Relaxed structures from a DFT study of the etch step HF(g) → F (on 1 W) + H (on 1 O) (HF splitting its H-F bond, starting over W and O) on bare monoclinic WO3(001)

They can include metastable forms and reference structures, such as a clean host or a free molecule. Learned potentials proposed many of the starting structures, and made any amorphous part.

A slab (FHO96W32), relaxed in r2SCAN+rVV10 with the first 64 atoms held:
130
Lattice="10.4162 0 0 -0.0416 10.4161 0 0 0 27.5" pbc="T T F"
O 4.424 1.112 6
O 9.318 1.441 6.007
O 9.612 6.32 6
O 4.089 6.649 6.007
W 4.149 1.048 7.661
W 9.277 1.123 7.662
O 8.126 4.812 7.746
O 2.88 4.854 7.699
W 4.048 6.331 7.662
W 9.336 6.256 7.661
O 2.897 10.02 7.746
O 8.067 10.062 7.699
O 2.665 2.281 7.782
O 5.561 5.127 7.781
O 7.852 7.489 7.782
O 0.332 10.335 7.781
O 7.856 2.3 8.171
O 0.109 2.528 8.24
O 5.28 2.561 8.194
O 0.368 5.108 8.168
O 2.628 7.508 8.171
O 5.297 7.737 8.24
O 0.051 7.769 8.194
O 5.555 10.316 8.168
W 1.564 3.659 8.407
W 6.673 3.763 8.408
W 6.751 8.867 8.407
W 1.444 8.971 8.408
O 9.296 0.739 9.964
O 3.805 1.02 9.976
O 4.067 5.947 9.964
O 8.992 6.228 9.976
O 1.916 3.687 10.095
O 6.723 4.072 10.104
O 7.103 8.895 10.095
O 1.494 9.28 10.104
W 4.215 0.994 11.665
W 9.344 1.102 11.664
O 0.459 2.131 11.727
O 5.624 2.179 11.666
O 8.207 2.538 11.728
O 0.05 4.708 11.725
W 9.402 6.202 11.665
W 4.115 6.31 11.664
O 5.646 7.339 11.727
O 0.395 7.387 11.666
O 2.979 7.746 11.728
O 5.237 9.916 11.725
O 3.039 2.491 12.233
O 5.211 4.751 12.222
O 2.626 5.152 12.223
O 8.226 7.699 12.233
O -0.018 9.959 12.222
O 7.813 10.36 12.223
W 1.601 3.622 12.293
W 6.707 3.693 12.293
O 7.883 5.107 12.284
W 6.788 8.83 12.293
W 1.478 8.902 12.293
O 2.654 10.315 12.284
O 4.554 1.029 13.857
O 9.432 1.367 13.868
O 9.741 6.237 13.857
O 4.203 6.575 13.868
O 6.744 3.254 13.976
O 1.199 3.593 13.99
O 1.512 8.463 13.976
O 6.381 8.802 13.985
W 9.456 0.915 15.548
W 4.152 0.995 15.549
O 3.062 4.715 15.544
W 4.232 6.125 15.548
O 8.243 9.927 15.533
O 2.714 2.123 15.588
O 8.323 4.68 15.642
O 5.741 5.084 15.613
W 9.337 6.211 15.558
O 7.908 7.346 15.587
O 3.096 9.879 15.617
O 0.507 10.292 15.626
O 7.966 2.088 16.113
O 5.289 2.492 16.104
O 0.488 5.118 16.139
O 2.741 7.292 16.112
O 0.074 7.7 16.117
O 5.67 10.335 16.127
O 0.13 2.441 16.182
W 6.819 3.516 16.177
W 1.534 3.616 16.163
O 5.323 7.649 16.182
W 1.601 8.726 16.179
W 6.721 8.831 16.174
O 9.411 0.53 17.72
O 4.226 5.755 17.713
O 3.83 0.951 17.758
O 2.004 3.545 17.848
O 9.011 6.216 17.752
O 6.83 3.862 17.879
O 7.167 8.811 17.855
O 1.663 9.102 17.876
W 4.201 0.898 19.444
W 9.477 0.853 19.414
O 0.176 4.677 19.352
W 4.281 6.088 19.405
W 9.432 6.11 19.431
O 0.433 7.319 19.55
O 0.445 2.061 19.585
O 5.674 7.29 19.563
O 5.348 9.933 19.605
O 5.57 2.128 19.678
O 8.273 2.312 19.671
O 3.102 7.548 19.706
W 1.642 3.552 20.047
O 2.784 5.031 19.989
O 8.036 4.966 20.047
O 0.133 9.92 20.049
O 5.357 4.746 20.091
O 8.298 7.544 20.102
O 7.983 10.237 20.102
O 3.034 2.33 20.151
W 6.874 3.5 20.178
W 1.64 8.691 20.174
W 6.863 8.725 20.161
O 2.811 10.197 20.16
O 1.1 3.762 21.671
F 10.008 5.81 21.697
O 6.883 3.239 21.844
H 0.151 5.023 21.834
O 1.576 8.381 21.829
O 6.476 8.691 21.803

A slab (FHO96W32), relaxed in r2SCAN+rVV10 with the first 64 atoms held:
130
Lattice="10.4162 0 0 -0.0416 10.4161 0 0 0 27.5" pbc="T T F"
O 4.424 1.112 6
O 9.318 1.441 6.007
O 9.612 6.32 6
O 4.089 6.649 6.007
W 4.149 1.048 7.661
W 9.277 1.123 7.662
O 8.126 4.812 7.746
O 2.88 4.854 7.699
W 4.048 6.331 7.662
W 9.336 6.256 7.661
O 2.897 10.02 7.746
O 8.067 10.062 7.699
O 2.665 2.281 7.782
O 5.561 5.127 7.781
O 7.852 7.489 7.782
O 0.332 10.335 7.781
O 7.856 2.3 8.171
O 0.109 2.528 8.24
O 5.28 2.561 8.194
O 0.368 5.108 8.168
O 2.628 7.508 8.171
O 5.297 7.737 8.24
O 0.051 7.769 8.194
O 5.555 10.316 8.168
W 1.564 3.659 8.407
W 6.673 3.763 8.408
W 6.751 8.867 8.407
W 1.444 8.971 8.408
O 9.296 0.739 9.964
O 3.805 1.02 9.976
O 4.067 5.947 9.964
O 8.992 6.228 9.976
O 1.916 3.687 10.095
O 6.723 4.072 10.104
O 7.103 8.895 10.095
O 1.494 9.28 10.104
W 4.215 0.994 11.665
W 9.344 1.102 11.664
O 0.459 2.131 11.727
O 5.624 2.179 11.666
O 8.207 2.538 11.728
O 0.05 4.708 11.725
W 9.402 6.202 11.665
W 4.115 6.31 11.664
O 5.646 7.339 11.727
O 0.395 7.387 11.666
O 2.979 7.746 11.728
O 5.237 9.916 11.725
O 3.039 2.491 12.233
O 5.211 4.751 12.222
O 2.626 5.152 12.223
O 8.226 7.699 12.233
O -0.018 9.959 12.222
O 7.813 10.36 12.223
W 1.601 3.622 12.293
W 6.707 3.693 12.293
O 7.883 5.107 12.284
W 6.788 8.83 12.293
W 1.478 8.902 12.293
O 2.654 10.315 12.284
O 4.554 1.029 13.857
O 9.432 1.367 13.868
O 9.741 6.237 13.857
O 4.203 6.575 13.868
O 6.734 3.242 13.973
O 1.203 3.585 13.987
O 1.508 8.457 13.979
O 6.39 8.79 13.987
W 9.465 0.913 15.548
W 4.155 0.977 15.55
O 3.065 4.715 15.546
W 4.243 6.118 15.546
O 8.251 9.922 15.545
O 2.725 2.123 15.612
O 8.323 4.659 15.585
O 5.749 5.078 15.6
W 9.339 6.176 15.558
O 7.922 7.337 15.631
O 3.097 9.872 15.59
O 0.514 10.285 15.611
O 7.968 2.08 16.112
O 5.292 2.488 16.134
O 0.492 5.118 16.118
O 2.746 7.292 16.12
O 0.08 7.693 16.148
O 5.676 10.332 16.1
O 0.135 2.435 16.182
W 6.819 3.503 16.174
W 1.545 3.609 16.176
O 5.325 7.642 16.18
W 1.596 8.713 16.164
W 6.728 8.825 16.177
O 9.438 0.535 17.712
O 4.251 5.716 17.714
O 3.844 0.89 17.755
O 9.011 6.068 17.752
O 1.98 3.576 17.859
O 6.885 3.896 17.866
O 7.118 8.835 17.869
O 1.694 9.138 17.863
O 0.449 7.331 19.3
W 9.489 0.849 19.408
W 4.222 0.968 19.44
W 4.284 6.042 19.408
W 9.44 6.188 19.43
O 5.643 2.093 19.549
O 8.309 2.313 19.613
O 0.196 4.694 19.59
O 3.094 7.517 19.566
O 0.468 2.038 19.656
O 5.659 7.258 19.657
O 5.339 9.919 19.733
O 5.397 4.689 20.047
O 8.284 7.562 19.972
W 1.683 8.708 20.032
O 0.154 9.881 19.984
O 3.079 2.295 20.078
O 2.838 5.003 20.09
O 8.009 10.229 20.113
W 6.939 3.527 20.16
W 1.603 3.564 20.162
O 8.095 4.964 20.165
W 6.809 8.764 20.182
O 2.838 10.135 20.205
O 1.428 8.139 21.643
F 10.071 6.391 21.664
O 6.869 3.143 21.802
O 1.309 3.533 21.821
H 0.361 7.066 21.79
O 6.578 8.662 21.849

A slab (FHO96W32), relaxed in r2SCAN+rVV10 with the first 64 atoms held:
130
Lattice="10.4162 0 0 -0.0416 10.4161 0 0 0 27.5" pbc="T T F"
O 4.424 1.112 6
O 9.318 1.441 6.007
O 9.612 6.32 6
O 4.089 6.649 6.007
W 4.149 1.048 7.661
W 9.277 1.123 7.662
O 8.126 4.812 7.746
O 2.88 4.854 7.699
W 4.048 6.331 7.662
W 9.336 6.256 7.661
O 2.897 10.02 7.746
O 8.067 10.062 7.699
O 2.665 2.281 7.782
O 5.561 5.127 7.781
O 7.852 7.489 7.782
O 0.332 10.335 7.781
O 7.856 2.3 8.171
O 0.109 2.528 8.24
O 5.28 2.561 8.194
O 0.368 5.108 8.168
O 2.628 7.508 8.171
O 5.297 7.737 8.24
O 0.051 7.769 8.194
O 5.555 10.316 8.168
W 1.564 3.659 8.407
W 6.673 3.763 8.408
W 6.751 8.867 8.407
W 1.444 8.971 8.408
O 9.296 0.739 9.964
O 3.805 1.02 9.976
O 4.067 5.947 9.964
O 8.992 6.228 9.976
O 1.916 3.687 10.095
O 6.723 4.072 10.104
O 7.103 8.895 10.095
O 1.494 9.28 10.104
W 4.215 0.994 11.665
W 9.344 1.102 11.664
O 0.459 2.131 11.727
O 5.624 2.179 11.666
O 8.207 2.538 11.728
O 0.05 4.708 11.725
W 9.402 6.202 11.665
W 4.115 6.31 11.664
O 5.646 7.339 11.727
O 0.395 7.387 11.666
O 2.979 7.746 11.728
O 5.237 9.916 11.725
O 3.039 2.491 12.233
O 5.211 4.751 12.222
O 2.626 5.152 12.223
O 8.226 7.699 12.233
O -0.018 9.959 12.222
O 7.813 10.36 12.223
W 1.601 3.622 12.293
W 6.707 3.693 12.293
O 7.883 5.107 12.284
W 6.788 8.83 12.293
W 1.478 8.902 12.293
O 2.654 10.315 12.284
O 4.554 1.029 13.857
O 9.432 1.367 13.868
O 9.741 6.237 13.857
O 4.203 6.575 13.868
O 6.754 3.246 13.973
O 1.191 3.598 13.99
O 1.523 8.458 13.973
O 6.377 8.804 13.984
W 9.466 0.901 15.544
W 4.146 1.008 15.545
O 2.698 2.119 15.547
O 3.074 4.706 15.539
W 4.248 6.116 15.545
O 8.241 9.923 15.527
O 5.756 5.082 15.591
W 9.333 6.223 15.572
O 7.905 7.348 15.596
O 3.104 9.877 15.613
O 0.514 10.286 15.606
O 8.331 4.677 15.654
O 7.968 2.074 16.119
O 5.283 2.499 16.081
W 1.531 3.615 16.128
O 0.501 5.112 16.132
O 2.751 7.278 16.123
O 0.086 7.704 16.107
O 5.66 10.343 16.129
O 0.129 2.44 16.174
W 6.833 3.506 16.166
O 5.322 7.65 16.176
W 1.623 8.718 16.173
W 6.711 8.845 16.17
O 9.445 0.492 17.711
O 3.781 1.013 17.746
O 4.279 5.733 17.706
O 2.021 3.523 17.823
O 9.063 6.235 17.768
O 6.811 3.84 17.867
O 7.139 8.844 17.853
O 1.69 9.117 17.862
O 0.176 4.643 19.268
W 9.514 0.809 19.406
W 4.106 1.011 19.442
W 4.332 6.056 19.401
W 9.346 6.268 19.513
O 0.487 7.326 19.464
O 0.486 2.025 19.574
O 8.324 2.305 19.64
O 5.708 7.274 19.576
O 5.296 9.956 19.625
O 5.599 2.093 19.664
O 3.155 7.532 19.712
W 1.53 3.653 19.887
O 2.775 5.027 19.93
O 8.005 4.967 19.963
O 8.269 7.64 20.016
O 0.137 9.881 20.042
O 3.018 2.377 20.089
W 6.925 3.466 20.144
O 5.356 4.705 20.092
W 1.684 8.647 20.149
W 6.724 8.855 20.14
O 2.809 10.196 20.142
O 7.972 10.261 20.1
F 9.918 5.896 21.381
O 1.026 3.83 21.632
O 6.948 3.223 21.814
H 0.401 4.584 21.825
O 1.591 8.334 21.801
O 6.436 8.746 21.798
